First-principles data

slab model of the monoclinic ZrO2 (-101) surface (P21/c, free-standing, 8 cation layers), with 3 HF taken up on each face per 35 Å² cell by r2SCAN+rVV10 (remark: not checked against measurements) => average metal–OH bond length of surface μ_3-OH 2.31 angstrom, avg. OH Bader charge (at the surface, bound to 3 cations) -0.69 e, average bond length of surface H2O bonded to 1 metal atom 2.26 angstrom, mean net Bader charge of H2O attached to 1 cation at the surface 0.05 e
slab model of the monoclinic Hf0.5Zr0.5O2 (011) surface (P21/c, free-standing, 8 cation layers), Hf and Zr in alternate planes, with 4 H2O taken up on each face per 38 Å² cell by r2SCAN+rVV10 (remark: not checked against measurements; some molecules are loosely bound and turn easily; sensitive to the arrangement of H) => mean length of the bonds from μ_3-OH to cations on the higher-vacuum-level face 2.26 angstrom, mean Bader charge on OH coordinated to 3 cations on the higher-vacuum-level side -0.69 e, mean Bader charge of H2O bound to no cations (at the face with the higher vacuum level) -0.03 e, avg. bond length of H2O bound to 1 cation (higher-E_vac face) 2.32 angstrom, avg. Bader charge of 1-fold cation-coordinated H2O on the slab face with higher E_vac -0.01 e
substrate-free HfO2 film 8 cation layers thick, cut parallel to the (110) plane of the cubic Fm-3m crystal, with 3 H2O taken up on each face per 36 Å² cell by r2SCAN+rVV10 (remark: not checked against measurements; the film left that phase as it relaxed, and what it became depends on the search; some molecules are loosely bound and turn easily; sensitive to the arrangement of H) => mean length of the bonds from μ_3-OH to cations on the higher-vacuum-level face 2.25 angstrom, mean Bader charge on OH coordinated to 3 cations on the higher-vacuum-level side -0.69 e, mean Bader charge of H2O bound to no cations (at the face with the higher vacuum level) 0.01 e